1. orthorhombic Co2NbTi (Pmm2): SevenNet-0 (machine-learned potential) (remark: without LO-TO splitting) ω_max(Γ) 202 1/cm
2. cubic Cs2SiF6 (cesium hexafluorosilicate) (Fm-3m): HSE06@PBE calculated lowest direct band-gap energy E_dir 9.020 eV